{"formula": "La2RuIr3Si4", "sg": "P-4m2", "xc": "r²SCAN", "real part of the dielectric constant at a wavelength of 633 nm": 1.3, "imaginary dielectric function ε_2(633 nm)": 17}
{"formula": "Tl3AcBi2Te6", "sg": "C2/m", "xc": "r²SCAN+rVV10", "occupation n_6d per Ac atom": 1.9, "occupation n_5f per Ac atom": 0.4, "actinium 5f band centre (filled states only, valence band top at zero) [eV]": -3.25, "occupation n_5s per Te atom": 1.8, "tellurium 5s band centre (filled states only, valence band top at zero) [eV]": -10.51, "occupation n_5p per Te atom": 4.4}
{"formula": "LaAu2Sn", "sg": "P63/mmc", "xc": "r²SCAN", "stiffness coefficient c11 [GPa]": 124, "stiffness coefficient c12 [GPa]": 84.5, "stiffness coefficient c13 [GPa]": 66.1, "stiffness coefficient c33 [GPa]": 97.3, "stiffness coefficient c44 [GPa]": 33.1}
{"formula": "RbNiMnS3", "sg": "P2_1/m", "xc": "r²SCAN", "g(E_F) [per eV per atom]": 0.21}
{"formula": "FrCuPaSe3", "sg": "Cmcm", "xc": "r²SCAN+rVV10", "m_e* [m0]": 7.00}
{"formula": "BaLaAgTeS2", "sg": "Cmcm", "xc": "r²SCAN+rVV10", "lanthanum 4f band centre (filled states only, valence band top at zero) [eV]": -1.47, "occupation n_5s per Te atom": 1.8, "tellurium 5s band centre (filled states only, valence band top at zero) [eV]": -10.52, "occupation n_5p per Te atom": 4.9, "tellurium 5p band centre (filled states only, valence band top at zero) [eV]": -1.99, "occupation n_3p per S atom": 5.0}
{"formula": "Y8P3OSe4", "sg": "R-3m", "xc": "r²SCAN", "average Bader volume of Y [Å^3]": 15.6, "average Bader volume of P [Å^3]": 29.6, "average Bader volume of O [Å^3]": 17.6, "average Bader volume of Se [Å^3]": 31.5}
{"formula": "Tl2ScSbTe4", "sg": "P2/m", "xc": "r²SCAN+rVV10", "stiffness coefficient c44 [GPa]": 30.5, "stiffness coefficient c55 [GPa]": 30.4, "stiffness coefficient c66 [GPa]": 26.5, "stiffness coefficient c15 [GPa]": -15.2, "stiffness coefficient c25 [GPa]": 15.1, "stiffness coefficient c35 [GPa]": 0.5}